Calculated properties

| compound | space group | system | theory | result |
|---|---|---|---|---|
| Ca4Au3Sb | I4/mmm, #139 | neutral V_Sb, supercell of 32 atoms | mBEEF | DOS within ~0.4 eV of E_F 0.479 states/eV per atom |
| Ag3Al5 | P-4m2 | - | r2SCAN+SOC | DOS within ~0.4 eV of E_F 0.351 states/eV per atom |
| Ba3AuGa | Fmmm | neutral Ga vacancy, 30-atom cell | HSE | DOS within ~0.4 eV of E_F 0.725 states/eV per atom |
| SrCa2Cu2 | P4/mbm, #127 | Na_Sr, 1 in every 6 substituted | HSE | DOS within ~0.4 eV of E_F 0.567 states/eV per atom |
| AgCu2O4 | C2/c | N substituting for O, 1 in 16 | DFT-LDA | DOS within ~0.4 eV of E_F 0.387 states/eV per atom |
| Hf3ZrTi2Ni2 | I4mm, #107 | - | GGA-PBEsol | DOS within ~0.4 eV of E_F 1.057 states/eV per atom; mixing energy relative to Hf2TiNi and Zr2TiNi in the P4/mmm structure -0.274 meV/atom |
| L12 FePd3 | - | Pb_Pd, 1 in every 24 substituted | GGA-PBEsol | DOS within ~0.4 eV of E_F 1.033 states/eV per atom; degree of spin polarisation around E_F -57.65 %; largest single-site spin moment (m_max) 3.332 Bohr magnetons |
| CaInGe | P63/mmc | Ta substituting for Ca (next to 6 Ge), 25% Ta | HSE | DOS within ~0.4 eV of E_F 0.412 states/eV per atom |
| MnFe2Co4Pd2 | P3m1, #156 | Ni_Pd (site 2 of 2), dopant: Ni, 12.5% | DFT-LDA | DOS within ~0.4 eV of E_F 1.308 states/eV per atom; degree of spin polarisation around E_F -37.40 %; net magnetic moment of the simulation cell (spin only) 62.72 Bohr magnetons; largest single-site spin moment (m_max) 2.891 Bohr magnetons |
| Ba2CuO2F2 | I4/mmm, #139 | neutral O_i, supercell of 35 atoms | HSE12 | DOS within ~0.4 eV of E_F 0.085 states/eV per atom |
| A15 Mo3Ge | Pm-3n | - | BLYP | DOS within ~0.4 eV of E_F 0.518 states/eV per atom |
| PtAu15 | P-6m2 | - | r²SCAN | DOS within ~0.4 eV of E_F 0.306 states/eV per atom |
| AgSn5 | Fmmm, #69 | Cu_Ag, 1 in every 4 substituted | rev-vdW-DF2 | DOS within ~0.4 eV of E_F 0.429 states/eV per atom |
| Ca2CuN2 | I4/mmm, #139 | Cd_Cu, 1 in every 9 substituted | r2SCAN-L | DOS within ~0.4 eV of E_F 0.582 states/eV per atom |
| Au2Cu3 | P4/m, #83 | Ni_Au, 1 in every 12 substituted | GGA-PBEsol | DOS within ~0.4 eV of E_F 0.294 states/eV per atom |
| Ta7Mo | Pmmm | - | HSE | DOS within ~0.4 eV of E_F 0.907 states/eV per atom |